DFT results

With ωB97M-V//ωB97X-D3(BJ), we obtain for dissociative electron attachment to gas-phase CoCl₂(NH₃) yielding CoCl(NH₃)⁻ + Cl (remark: not checked against measurements; a ground state's spin is unsure) a thermodynamic threshold (T = 0 K) of 3.39 eV.
With r²SCAN-D4//ωB97X-D3(BJ), we obtain for the gas-phase dissociative electron attachment e⁻ + GeMe3(OPh) → GeMe3⁻ + OPh (remark: not checked against measurements) a thermodynamic threshold (T = 0 K) of 2.01 eV.
With ωB97M-V//ωB97X-D3(BJ), we obtain for the gas-phase electron-impact dissociative ionization e + FeI(CO) → Fe(CO)⁺ + I + 2e (remark: not checked against measurements; unsure, as CCSD(T) disagrees) a thermodynamic threshold (T = 0 K) of 10.03 eV.
Calculations on the gas-phase dissociative electron attachment e⁻ + V(iPr)Cl3 → V(iPr)Cl2⁻ (rearranged) + Cl with ωB97M-V//ωB97X-D3(BJ) (remark: not checked against measurements) yield a thermodynamic threshold (T = 0 K) of 1.20 eV.